Computed values

Calculations on monoclinic CsS₂O₄ in P2₁/c, no. 14 with r2SCAN yield a V/N of 20.4 Å³/atom.

With r2SCAN, we obtain for monoclinic Ho₂ZnTiO₆ in P2₁/m, no. 11 a V/N of 11.2 Å³/atom.

With r²SCAN+rVV10, we obtain for triclinic Sn₂(BF₄)BrF₂ in P1, no. 1 a V/N of 18.0 Å³/atom.

With r²SCAN+rVV10, we obtain for Mg2GePBr5 in P3m1 a V/N of 26.1 Å³/atom.